Computed values

crystal & space group & case & theory & remark & result \\
\hline
Ga interstitial in a-Si2N2O & - & charge state 0, averaged over the lowest-energy site in each cell & HSE06 on r2SCAN geometries & not checked against measurements; a learned potential made the glass; the guest binds to a flaw of the glass in some cells; an electronic state is unsure & insertion energy relative to an isolated Ga atom -1.10 eV \\
clean W(110) surface & - & reaction phenol → OPh* + H* (by O-H scission), simulation cell cross-section 1.13 nm² & RPBE//r2SCAN+rVV10 & not checked against measurements & energy change of reaction from isolated reactants to adsorbed products -1.95 eV \\
RhCl2* dissociation to RhCl* + Cl* on Si/Rh(111) with 15.9 Si atoms/nm² & - & cell cross-section 1.01 nm^2 & harmonic transition-state theory on optB88-vdW//rev-vdW-DF2 & the same calculation in rev-vdW-DF2 missed its lab check on clean surfaces' barriers; a bond is so stretched that an adsorbate may be little more than its pieces & decadic logarithm of the forward rate coefficient in s⁻¹ at 200 °C 9.0; decadic logarithm of the forward rate coefficient in s⁻¹ at 300 °C 9.6; decadic logarithm of the forward rate coefficient in s⁻¹ at 400 °C 10.1 \\
monoclinic ZrO2(-111), hydroxylated (4.5 bridging OH per nm²) & - & reaction Ru(tmm)(CO)3 → Ru(tmm)(CO)2* + CO (Ru(tmm)(CO)3 = tricarbonyl(trimethylenemethane)ruthenium) at a full inhibitor layer of bis(dimethylamino)dimethylsilane (bound by SiMe2(NMe2)2 + H* → SiC4H12N* + C2H7N; 2.3 per nm²), less one molecule per cell,, simulation cell cross-section 1.33 nm² & r2SCAN+rVV10 & an unconfirmed saddle & length of the reacting Ru–O bond in the transition-state structure 2.64 Å; length of the reacting Ru–C bond in the transition-state structure 2.56 Å \\
hexafluorobutadiene adsorbed on β-Si3N4(0001) with 6.0 F and 6.0 NH per nm² & - & non-dissociative adsorption, θ = 0.67 nm⁻² & ωB97M-V//r2SCAN+rVV10 & not checked against measurements & adsorption energy, negative when adsorption is favourable -0.51 eV \\
gas-phase reaction cyclo[C(CH3)(SiI3)CHCHCHCH] → cyclo[C(CH2)CHCHCHCH] + SiHI3 & - & - & r2SCAN-D4//PBE0-D3(BJ) & not checked against measurements & ΔH_r(T = 298 K) 131.7 kJ mol⁻¹ \\
dissociative attachment of a free electron to InH2(NH2) (gas phase, products InH(NH2)⁻ and H) & - & - & r2SCAN-D4//ωB97X-D3(BJ) & not checked against measurements; a structure keeps a stray imaginary mode & thermochemical onset at 0 K 1.49 eV \\
amorphous Al2O3/amorphous In3GaZn2O8 heterostructure & - & Al atom (bonded to 4 O at 1.72 to 1.84 Å; 2.1 Å from the defect's centre; 1.9 Å into the amorphous Al2O3 from the interface) at an O vacancy (charge 0; 0.1 Å into the amorphous In3GaZn2O8 from the interface) in a stack & HSE06 & one small model of the interface; not converged with the cell's size & Al IAO charge (ground state) 1.29 e \\
gas-phase reaction SeH2 + NH3 → SeH(NH2) + H2 & - & - & ωB97M-V//PBE0-D3(BJ) & not checked against measurements; the barrier from the reactants' complex may be much higher & enthalpy of activation at 298 K (one step, relative to separated reactants) 304.5 kJ mol⁻¹; Gibbs free energy of activation at 298 K and 1 bar (one step, relative to separated reactants) 347 kJ mol⁻¹; Gibbs free energy of activation at 500 K and 1 bar (one step, relative to separated reactants) 376 kJ mol⁻¹; Gibbs free energy of activation at 700 K and 1 bar (one step, relative to separated reactants) 405 kJ mol⁻¹ \\
clean Ru(0001) surface & - & reaction Ru(tmm)(CO)3 → Ru(tmm)(CO)2* + CO* (Ru(tmm)(CO)3 = tricarbonyl(trimethylenemethane)ruthenium) at a full inhibitor layer of pentanenitrile (bound by BuCN → C5H8N* + ½ H2; 2.5 per nm²), less one molecule per cell,, 1.57 nm² slab cell, gas phase at 10 Pa & transition-state theory on r2SCAN+rVV10 & not checked against measurements; a higher saddle may lie on the way; an unconfirmed saddle; the inhibitors move aside, over an unknown barrier; with estimated vibrations & log10(A / s⁻¹) for the reaction from the adsorbed state at 250 °C 13.1; log10 of the rate constant from the adsorbed state in s⁻¹ at 250 °C 10.8 \\
O vacancy near the interface of SiO2 on the polar faces of 4H-SiC (model 3) & - & depth 1.7 Å in a-SiO2 from interface 2 with the C face (000-1) of 4H-SiC, site with 2 Si neighbours & r²SCAN & one site in one model; shallow levels aren't counted & equilibrium defect charge for any Fermi-level position in the band gap of 4H-SiC 0.00 e \\
the transition state of the gas-phase reaction Si(OCH3)3(CH2CH2CH3) + Si(NH2)4 → Si(NH2)(OCH3)2(CH2CH2CH3) + Si(NH2)3(OCH3) & - & singlet path, step 1 of 2; second reactant: a molecular model of an amino group; surface modeled: silicon nitride & ωB97X-D3(BJ) & - & r_Si–O (bond cleaved in the reaction) 1.74 Å; MBO of the Si–O bond that breaks in the reaction 0.84; r_Si–N (bond cleaved in the reaction) 1.86 Å; MBO of the Si–N bond that breaks in the reaction 0.85; Si–N separation for the bond created by the reaction 1.99 Å; Mayer bond index of the Si-N bond that the reaction creates 0.71 \\
SiH(ads) → H(ads) + Si(ads) on Mo(110) with 14.3 Si atoms per nm² preadsorbed & - & cell cross-section 1.12 nm^2 & rev-vdW-DF2 & this method missed its lab check on clean surfaces' barriers; the surface itself rearranges & transition-state energy relative to the adsorbed reactant 0.34 eV; TS energy shift, covered minus clean surface, gas-referenced 1.16 eV \\
gas-phase DEA reaction MoBr2(CO) + e⁻ → MoBr(CO) + Br⁻ & - & - & ωB97M-V//ωB97X-D3(BJ) & not checked against measurements & thermochemical onset at 0 K -0.28 eV \\
a-InGaZnO4 at a low density of 5.53 g/cm³ & - & O atom (bonded to 2 In and 1 Ga; to 3 In and 1 Ga without the defect; 3.55 Å from the defect) at interstitial H (charge -1; as a hydroxyl; nearest metals Zn at 2.5 Å, Ga at 2.6 Å, In at 2.7 Å, Zn at 2.8 Å and Ga at 3.0 Å) & r²SCAN & not checked against measurements; a learned potential made the glass; the structure isn't a minimum in HSE06; metals trap two of the electrons, and in HSE06 such forms are almost never as stable as charge +1; includes a lasting rearrangement of the glass; without the cell's charged background, about 0.2 eV higher per unit of positive charge; with the core hole its sign may differ & ΔE_B(O 1s, initial state) with respect to the pristine-film O average -0.44 eV; initial-state oxygen 1s core-electron binding energy minus that of the same atom without the defect -0.04 eV \\
gas-phase reaction NCCHO → HCN + CO & - & - & r2SCAN-D4//PBE0-D3(BJ) & not checked against measurements & ΔH_r(T = 298 K) 3.0 kJ mol⁻¹ \\
hydroxylated m-HfO2(-111) with terminal and bridging OH coverages of 2.3 and 2.3 nm⁻² & - & surface O atom (bonded to 3 Hf, and to Zr of the adsorbate; 1.2 Å below the adsorbate-free surface's top heavy atom) beside reacted ZrCl4 (split into Cl3Zr (on Hf and O) and Cl (on Hf)), 0.76 nm⁻² coverage & r2SCAN+rVV10 & other products may be lower & smallest bond length d(O–Hf) 2.16 Å; longest O–Hf bond length 2.43 Å; O(surface)-Zr(adsorbate) bond distance 2.24 Å \\
interstitial O solute at the asymmetric grain boundary in MnP-type NiSi with boundary planes (2 -3 5) and (-1 0 -1) and misorientation angle 104° & - & number 1 of 156 candidate sites, most stable first, ranked by a machine-learned force field, solute areal density 0.79 nm⁻² & PBEsol + Landauer transport & the same calculation in r2SCAN missed its lab check on pure metals' clean boundaries; may depend on the cell's size; may not be converged & increase in resistance-area product over the clean boundary 0.020 fΩ m²; RA 1.87 fΩ m²; mean probability of electron backscattering into the (2 -3 5) grain for incidence from that grain 51.4 %; mean probability of electron backscattering into the (-1 0 -1) grain for incidence from that grain 55.1 %; area-normalised Landauer conductance, G/A 0.2840 ×10¹⁵ S/m² \\
P42/nmc-phase ZrO2 whose cation sites are 12.5% Gd and whose O sites are 3.12% vacant, the vacancies compensating the dopant & - & epitaxially strained to the (001) plane of the polar phase at -2% biaxial strain, in its own lowest-energy orientation, single Zr28Gd4O62 SQS & LDA & not checked against measurements & tr(ε_∞)/3 5.44 \\
dissociation of adsorbed AlH2(N(CH3)2) into adsorbed AlH(N(CH3)2) and an adsorbed H atom on the Al-terminated (110) surface of Al3Ta & - & - & r2SCAN+rVV10//rev-vdW-DF2 & the same calculation in rev-vdW-DF2 missed its lab check; the top lies below the separated reactants or products & transition-state energy relative to the adsorbed reactant 0.55 eV; TS energy vs. gas-phase reactant -2.19 eV \\
α-quartz SiO2 & P3221 & Mg incorporated on the Si sublattice neighboring an interstitial F atom, charge -2, spin 1/2, about C1 symmetry, nucleus: F with 1 Si at 1.77 Å and 1 Mg at 2.09 Å, part of the defect, 2.09 Å from the atom with the most spin & PBEsol on HSE06 geometries & in a test radical the isotropic part was over 25% off the all-electron value & ¹⁹F isotropic hfc constant 119 MHz; ¹⁹F dipolar hyperfine coupling T (A∥ = A_iso + 2T) 278 MHz \\
hydroxylated α-Al2O3(0001) slab with 15.3 bridging OH per nm² of surface & - & ordered monolayer of the aminosilane C8H21NSi (O-H* + R-SiMe2(NMe2) → O-SiMe2R* + HNMe2, R = butyl), packing density 2.04 molecules/nm², 2 per supercell & optB88-vdW on rev-vdW-DF2 geometries & this kind of calculation missed its lab check; such changes were mostly too negative & change in work function after coating, taken as the vacuum-level step with band bending neglected 0.33 eV \\
Ti-doped polar orthorhombic ZrO2 (Pca2₁) with Ti on 9.38% of cation sites & - & fully relaxed, single Zr29Ti3O64 SQS & r2SCAN+rVV10 & - & average low-frequency dielectric constant at constant strain 29.2; static dielectric tensor component ε_11 at fixed strain, with 1 along the long axis a 22.7; clamped static relative permittivity along b 31.1; polar-axis (c) static dielectric constant, strain-clamped 33.7 \\
dissociation of adsorbed CH3CH2CH2 into adsorbed CH3CHCH2 and H on Cu(111) & - & - & RPBE//rev-vdW-DF2 & not checked against measurements & ΔE of reaction with adsorbates at infinite separation 0.19 eV \\